Formula; Symmetry; Case; Functional; Surface energy γ [J m⁻²]
(010) V2TiMoO8 surface; Immm; film thickness 9.8 Å; DFT (PBEsol); 0.8